Calculated properties

Formula	System	Theory	Remark	Mean tilt of the tails from the surface normal [degrees]
bare GaN(10-10)	ordered monolayer of the carboxylic acid C11H5F17O2 (R-COOH → RCOO* + H*, R = 1H,1H,2H,2H-perfluorodecyl, H* on a surface anion), 2.43 molecules per nm², 2 per cell	rev-vdW-DF2	this kind of calculation missed its lab check; such tilts were far too large	53